{"compound": "ZnAg2GeSeTe3", "space_group": "Cm, #8", "method": "DFT (PBEsol)", "formation energy per atom [eV atom⁻¹]": -0.13}
{"compound": "AlRu2Mn", "space_group": "R-3m, #166", "method": "PBEsol+DMFT", "maximum dynamically screened moment of a d shell in the paramagnetic state [Bohr magnetons]": 2.793, "maximum short-time (τ = 0) d-shell moment [Bohr magnetons]": 3.133}
{"compound": "AlBrI2", "space_group": "Cm, #8", "method": "PET-OMAD-S+D3(BJ) (machine-learned potential)", "remark": "without LO-TO splitting", "highest phonon wavenumber at q = 0 (without LO–TO splitting) [cm-1]": 425}
{"compound": "Ga4SiO8", "space_group": "C2/m, #12", "method": "DFT (PBEsol)", "formation energy per atom [eV atom⁻¹]": -2.10}